Simulation summary

| Formula | Theory | Remark | Log10 of the binding constant at 25 °C |
|---|---|---|---|
| the aqueous equilibrium [HfF3(H2O)5]⁺ + F⁻ ⇌ [HfF4(H2O)2] + 3 H2O | LC-ωPBE-D3(BJ)/SMD//B3LYP-D4 with no outer waters | the same calculation in ωB97M-V/SMD missed its lab check; the method's mean absolute error on like measurements is 8.8 log units; a structure keeps a stray imaginary mode | 25.9 |